Computed values

* gas-phase EI fragmentation pathway SiH(CF3) + e⁻ → [SiH]⁺ + CF3 + 2e⁻: r2SCAN-D4//ωB97X-D3(BJ) (remark: not checked against measurements) thermodynamic threshold energy at 0 K 10.98 eV